Q: What does r2SCAN ΔSCF on r2SCAN+rVV10 geometries give for a Hf atom (in C6H16HfN2; bonded to 2 N, and to 3 O of the surface) of the adsorbed product of the step O-H* + O-Hf(NEtMe)3* → (O)2Hf(NEtMe)2* + HNEtMe (earlier: Hf(NEtMe)4 binds at O-H and loses NEtMe as HNEtMe) on (0001) face of hexagonal-phase La2O3 after hydroxylation, with OH at an areal density of 10.0 nm⁻² (coverage 0.83 × 10¹⁴ cm⁻²) (remark: not checked against measurements; one of several forms of this termination; the surface is metastable, as it has a lower form; the product may have lower forms; less sure for a transition metal in a compound)?
A: The initial-state part of the Hf 4f7/2 shift (relative to Hf bonded to 4 N in gaseous Hf(NEtMe)4) is -1.01 eV.